Simulation summary

Crystal  Symmetry  System  Functional  Remark  Surface energy σ [J/m^2]
LaIr4B4  P42/n  (001) surface, 7.9 Å film  MACE-MPA-0 (machine-learned potential)  -  2.0
rhombohedral InGa₃N₂Sb₂  #160  (11-20) face, 9.5 Å film  PBEsol  -  0.0
cubic MgHfZn₂  #225  (1 1 0) face, 6.9 Å film  HSE06  doubtful: it includes the strain energy of another functional's geometry  1.3
tetragonal PdNiCu₄  #123  (1 1 0) face, 9.4 Å film  WC  doubtful: it includes the strain energy of another functional's geometry  2.2
tetragonal B₃N₂P  #119  (1 0 0) face, 6.9 Å film  r²SCAN+D3(BJ)-ATM  -  1.5
orthorhombic HgZn₃STe₃  #38  (0 1 0) face, 8.5 Å film  SevenNet-0 (machine-learned potential)  -  0.2
TiNiSb  F-43m  (110) surface, 10.4 Å film  HISS  doubtful: it includes the strain energy of another functional's geometry  1.3
orthorhombic Au₄ZnGe  #70  (0 1 0) face, 4.5 Å film  HSE06  doubtful: it includes the strain energy of another functional's geometry  0.8
TiTaIr2  P4/mmm  (110) surface, 4.1 Å film  HSE06  doubtful: it includes the strain energy of another functional's geometry  2.8
LaLuO3  R-3  (0001) surface, 10.2 Å film  HSE06  -  1.0
rhombohedral In₅Sn  #155  (10-10) face, 4.9 Å film  HSE06  doubtful: it includes the strain energy of another functional's geometry  0.4
BiGaO3  Pcca  (001) surface, 19.8 Å film  r²SCAN  -  1.4
rhombohedral NiCuF₆  #148  (11-20) face, 7.3 Å film  vdW-DF-cx  doubtful: it includes the strain energy of another functional's geometry  0.9
tetragonal Cu₅Al₄  #139  (1 1 0) face, 22.2 Å film  r²SCAN+rVV10  -  1.7
orthorhombic BaSrCdPBi  #36  (1 0 0) face, 9.2 Å film  vdW-DF-cx  doubtful: it includes the strain energy of another functional's geometry  0.8
tetragonal EuFe₂Si₂  #139  (1 0 1) face, 7.3 Å film  HSE06  doubtful: it includes the strain energy of another functional's geometry  1.1
trigonal Ir₂BiO₆  #162  (11-20) face, 5.3 Å film  PBEsol  not the ground state; doubtful  1.2
cubic FeW₃  #225  (1 1 0) face, 8.7 Å film  rVV10  doubtful: it includes the strain energy of another functional's geometry  3.1
α-Po  -  (1 1 0) face, 11.7 Å film  r²SCAN  -  0.3
hexagonal BaTlSb  #186  (10-10) face, 16.7 Å film  PBEsol  -  0.7
rhombohedral ordered Mg₀.₅Cd₀.₅Te  #160  (11-20) face, 4.6 Å film  HSE06  -  0.2
orthorhombic PdPt₃Ge₂  #26  (1 1 0) face, 9.9 Å film  HSE06  doubtful: it includes the strain energy of another functional's geometry  1.3
MnFe  R-3m  (11-20) surface, 6.1 Å film  MACE-MPA-0 (machine-learned potential)  -  2.9
Ti2NbPt3  Imma  (001) surface, 11.8 Å film  PET-OMat-S (machine-learned potential)  -  2.2
tetragonal Zr₅Ga₃  #140  (1 0 1) face, 9.5 Å film  HSE06  doubtful: it includes the strain energy of another functional's geometry  1.8
tetragonal Co₃Ni  #139  (1 0 0) face, 7.0 Å film  PBEsol  -  2.9
orthorhombic Ga₂Al₃P₄As  #44  (0 1 0) face, 5.8 Å film  r²SCAN  -  1.0
Hf2Mn3Ga  P63/mmc  (10-10) surface, 4.2 Å film  PBEsol  -  2.7
Sr2Ca  I4/mmm  (110) surface, 14.5 Å film  AM05  doubtful: it includes the strain energy of another functional's geometry  0.6
Ti4O5  I4/m  (001) surface, 6.2 Å film  PET-OMat-S (machine-learned potential)  -  0.8
orthorhombic Pb₃CdSeTe₃  #38  (0 1 0) face, 22.0 Å film  PET-OMat-S (machine-learned potential)  doubtful: the cell's symmetry or starting geometry may have kept it from a lower structure  0.3
orthorhombic Ti₃MoRh  #63  (0 0 1) face, 6.6 Å film  r²SCAN+SOC  doubtful: it includes the strain energy of another functional's geometry  2.3